Compound, System, Method, Remark, Result
clean Mo(110) surface, "Ti atom (bonded to 4 N, and to Mo of the surface) of intact adsorbed Ti(NMe2)4, surface concentration Γ = 0.89 nm⁻²", r2SCAN ΔSCF on r2SCAN+rVV10 geometries, "its lab check passed, but had no case like this; its calibration, in a metal, may not carry over; less sure for a transition metal in a compound", "binding energy of the Ti 2p3/2 photoemission line (zero at the Fermi level, calibrated using one measured line) 454.79 eV"
"TiSi2(001) (Strukturbericht C54, clean surface)", "Ti atom (in Cl3Ti; bonded to 3 Cl, and to 2 Si and 2 Ti of the surface) of reacted TiCl4 (split into Cl3Ti (on Si and Ti) and Cl (on Ti)), surface concentration Γ = 0.64 nm⁻²", PBEsol ΔSCF on r2SCAN+rVV10 geometries, "its lab check passed, but had no case like this; the thin slab distorts; the surface is metastable, as it has a lower form; its calibration, in a metal, may not carry over; other products may be lower; less sure for a transition metal in a compound", "binding energy of the Ti 2p3/2 photoemission line (zero at the Fermi level, calibrated using one measured line) 454.36 eV"
TiN(111) with a mixed O/OH termination (O:OH = 2:1) filling all sites of the next N layer, "surface Ti atom (bonded to 2 O and 3 N, and to N of the adsorbate; 1.1 Å below the adsorbate-free surface's top heavy atom; one of 2 alike) beside intact adsorbed NO, surface concentration Γ = 1.08 nm⁻²", r2SCAN ΔSCF on r2SCAN+rVV10 geometries, "its lab check passed, but had no case like this; an idealized termination; its calibration, in a metal, may not carry over; a bond of the surface opens", "binding energy of the Ti 2p3/2 photoemission line (zero at the Fermi level, calibrated using one measured line) 455.12 eV"
"HfO2 (monoclinic, (001) orientation) between TiN(111) electrode layers", "Ti atom (bonded to 3 N at 2.02 to 2.08 Å, 1 O at 2.18 Å and 1 Hf at 2.87 Å; in the electrode's outer plane) in a stack", PBEsol ΔSCF on r2SCAN geometries, atoms' shifts narrowly missed their lab check; one small model of the interface, "titanium 2p3/2 photoelectron binding energy Eb below the Fermi level, calibrated to one experimental reference line 454.83 eV; Ti 2p binding energy shift relative to the average peak position in the electrode interior -0.81 eV; initial-state Ti 2p binding-energy shift with respect to the average line position in the electrode interior -0.78 eV; screening part of the Ti 2p XPS chemical shift, measured from the mean peak position inside the electrode -0.03 eV"
a-HfO2/a-SiO2 between TiN(001) electrodes with 1.7 extra O atoms per nm², Ti atom (bonded to 1 C at 1.87 Å and 5 N at 2.11 to 2.35 Å; bonded to the added C; in the electrode's outer plane against the amorphous HfO2) at C on O's site (2.1 Å into the amorphous HfO2 from the electrode's outer plane) in a stack, r2SCAN ΔSCF, atoms' shifts narrowly missed their lab check; one small model of the interface; includes a wider rearrangement of the stack, "titanium 2p3/2 photoelectron binding energy Eb below the Fermi level, calibrated to one experimental reference line 455.20 eV; Ti 2p binding energy shift with respect to the average peak position within the electrode without the defect 0.07 eV"
bare anatase TiO2(101), "surface Ti atom (bonded to 5 O, and to Cl of the adsorbate; 0.8 Å below the adsorbate-free surface's top heavy atom) beside the adsorbed product of the step MoO2Cl2 → MoO2Cl* + Cl*, coverage 0.86 per nm²", PBEsol ΔSCF on r2SCAN+rVV10 geometries, "its lab check passed, but had no case like this; its calibration, in a metal, may not carry over; the product may have lower forms; less sure for a transition metal in a compound", "Ti 2p3/2 core-level binding energy (CLBE, from the surface's pre-adsorption vacuum level, aligned to one measured peak) 462.80 eV"
sandwich of non-crystalline SiO2 between TiN(001) slabs (oxygen content raised by 1.7 atoms per nm²), Ti atom (bonded to 1 O at 1.78 Å and 5 N at 2.08 to 2.38 Å; bonded to the added O; 0.3 Å outside the electrode's outer plane) at interstitial O (2.0 Å into the amorphous SiO2 from the electrode's outer plane) in a stack, LAK ΔSCF on r2SCAN geometries, atoms' shifts narrowly missed their lab check; one small model of the interface, "titanium 2p3/2 photoelectron binding energy Eb below the Fermi level, calibrated to one experimental reference line 455.96 eV; Ti 2p binding energy shift with respect to the average peak position within the electrode without the defect 0.99 eV"
sandwich of non-crystalline Al2O3 between TiN(001) slabs (oxygen content raised by 5.2 atoms per nm²), Ti atom (bonded to 2 O at 1.87 to 2.19 Å and 4 N at 2.05 to 2.21 Å; bonded to the added O; in the electrode's outer plane) at O on N's site (in the electrode's outer plane) in a stack, r2SCAN ΔSCF, "atoms' shifts narrowly missed their lab check; one small model of the interface; the stack has a lower, rebuilt form", "titanium 2p3/2 photoelectron binding energy Eb below the Fermi level, calibrated to one experimental reference line 455.98 eV; Ti 2p binding energy shift with respect to the average peak position within the electrode without the defect 0.95 eV"
"bare, unpassivated (110) RuAl", "Ti atom (bonded to 4 F, and to Ru of the surface) of intact adsorbed TiF4, surface concentration Γ = 1.00 nm⁻²", RPBE ΔSCF on r2SCAN+rVV10 geometries, "its lab check passed, but had no case like this; its calibration, in a metal, may not carry over; less sure for a transition metal in a compound", "binding energy of the Ti 2p3/2 photoemission line (zero at the Fermi level, calibrated using one measured line) 455.53 eV"
non-crystalline HfO2 confined between the (001) faces of two Ti3AlC electrodes, "Ti atom (bonded to 1 O at 1.99 Å, 1 C at 2.08 Å, 3 Al at 2.97 to 3.18 Å and 2 Hf at 2.99 to 3.16 Å; in the electrode's outer plane) in a stack", LAK ΔSCF on r2SCAN geometries, atoms' shifts narrowly missed their lab check; one small model of the interface; the stack's own moments are left out, "titanium 2p3/2 photoelectron binding energy Eb below the Fermi level, calibrated to one experimental reference line 454.32 eV; Ti 2p binding energy shift relative to the average peak position in the electrode interior 0.15 eV"
amorphous ZrO2 between TiN(001) electrodes with 5.2 more O per nm², mean line of the regular Ti atoms inside the electrode in a stack, r2SCAN ΔSCF, one small model of the interface, "titanium 2p3/2 photoelectron binding energy Eb below the Fermi level, calibrated to one experimental reference line 455.08 eV"
orthorhombic Hf0.5Zr0.5O2 between TiN(111) electrodes with 5.6 more O per nm², Ti atom (bonded to 3 N at 2.07 to 2.10 Å and 2 O at 2.15 to 2.37 Å; 2.1 Å from the defect's centre; in the electrode's outer plane that the polarization points away from) at an O vacancy (1.3 Å outside the electrode's outer plane that the polarization points away from) in a stack, LAK ΔSCF on r2SCAN geometries, atoms' shifts narrowly missed their lab check; one small model of the interface; the oxide has a head-to-head domain wall, "titanium 2p3/2 photoelectron binding energy Eb below the Fermi level, calibrated to one experimental reference line 454.66 eV; Ti 2p binding energy shift with respect to the average peak position within the electrode without the defect -0.36 eV"
clean α-Al2O3(0001) slab, "Ti atom (bonded to 4 O, and to 3 O of the surface) of intact adsorbed Ti(OiPr)4, surface concentration Γ = 0.73 nm⁻²", PBEsol ΔSCF on r2SCAN+rVV10 geometries, "its lab check passed, but had no case like this; its calibration, in a metal, may not carry over; less sure, as electrons probably drifted into a level that the hole pulls down; less sure for a transition metal in a compound", "Ti 2p3/2 core-level binding energy (CLBE, from the surface's pre-adsorption vacuum level, aligned to one measured peak) 462.99 eV"
a-HfO2 on a-SiO2, added Ti atom (bonded to 5 O at 2.02 to 2.32 Å and 1 Si at 2.67 Å; at the interface) at Ti on Hf's site (charge -3; spin moment 1 μB; at the interface) in a stack, HSE06 ΔSCF, atoms' shifts narrowly missed their lab check; one small model of the interface; the mean of any spin-split line; includes a wider rearrangement of the stack; atoms move off their sites, "Ti 2p3/2 binding energy relative to the valence band maximum of amorphous HfO2, calibrated to one measured peak 452.76 eV"